Simulation summary

Within G0W0@ωB97X-D3(BJ)//ωB97X-D3(BJ), gaseous PPhCl2 (name: dichloro(phenyl)phosphine) (remark: not checked against measurements) is found to have an ionization energy of occupied level 16, counted from the highest, degenerate levels grouped of 20.1 eV, an ionization energy of occupied level 17, counted from the highest, degenerate levels grouped of 20.5 eV, an ionization energy of occupied level 18, counted from the highest, degenerate levels grouped of 24.0 eV, an ionization energy of occupied level 19, counted from the highest, degenerate levels grouped of 25.0 eV, an ionization energy of occupied level 20, counted from the highest, degenerate levels grouped of 26.3 eV and an ionization energy of occupied level 21, counted from the highest, degenerate levels grouped of 26.9 eV. Within RPBE//r2SCAN+rVV10, the ligand transfer F* + TiCl4 → Cl* + TiFCl3, which hands Cl to the added Zr atom (originally bonded to 6 F; already with 2 Cl in place of as many F) on (100) surface of β-ZrF4 with one ZrF4 unit added (lateral cell area of 1.54 nm²) (remark: r2SCAN+rVV10 missed its lab check on barriers; no saddle was found; other bonds change too) is found to have an E(TS) − E(adsorbed state) of -0.80 eV and an effective activation energy Ea,eff (largest uphill climb from any state to a later one, desorption included) of 1.05 eV. Calcium diffusion by exchange with a vacancy in TiSi in Pnma (Si-site substitution plus Si vacancy, b < c < a cell convention) was studied in r2SCAN meta-GGA, where its Bader charge on Ca at the saddle point equals 0.96 e, its μ(Ca) at the transition state equals 0 Bohr magnetons, its relaxation volume at the saddle point equals 14.1 Å^3 and its nearest calcium-titanium distance at the transition state equals 2.31 Å. Within r2SCAN meta-GGA, P-4m2 InAlP2 doped with 1.4×10²¹ cm⁻³ Cd (12.5% of the In sites) (ordered alloy, periodically repeated neutral dopants, lattice constants fixed at the undoped r2SCAN values, no SOC) (remark: not checked against measurements) is found to have a number of valence-band holes per acceptor of 1. Within r2SCAN molecular dynamics, the recoil ejection of Zr from the surface of fluorinated monoclinic ZrO2(001) with 7.5 bridging F per nm² (θ = 0° kick along the outward normal to Zr, anchored by 4 Zr-O and 2 Zr-F bonds, 1.14 Å below the highest atom, 1.07 nm² cell, 0 K) (remark: not checked against measurements; the free atom's calculated spin isn't the real one's) is found to have an estimated outward kinetic energy of the ejected ZrF2O after a recoil of 13.94 eV of 0.26 eV, an estimated outward kinetic energy of the ejected ZrF2O after a recoil of 20.69 eV of 7.16 eV and an estimated outward kinetic energy of the ejected ZrFO after a recoil of 34.49 eV of 14.61 eV. Within r2SCAN+rVV10//rev-vdW-DF2, CHOH(ads) on Ru(0001) precovered with cyclopentadienyl (Cp) groups at 1.3 per nm² (simulation cell of 1.59 nm² in the surface plane) (remark: the same calculation in rev-vdW-DF2 missed its lab check on clean surfaces; an adsorbed state may be short-lived) is found to have a formation energy E_f with respect to gaseous CH4, H2O and H2 of 1.21 eV. a silicon monovacancy near the interface of SiO2 with the (111) face of silicon (7.8 Å into the Si from interface 2, Si coordination 4) was studied in HSE06 hybrid DFT (remark: one site in one model; this method missed its lab check), where its A_iso(29Si) of the atom with the highest spin population, q = -1 equals -356.9 MHz. Within harmonic transition-state theory on rev-vdW-DF2, *Al(CH3)I2 → *Al(CH3)I + *I over Mo(110) (remark: this method missed its lab check on barriers; an adsorbate has partly split; a pose with a barely broken bond is lower) is found to have a log10 of the backward rate constant in site⁻¹ s⁻¹ at 300 °C and unit coverages of 9.1.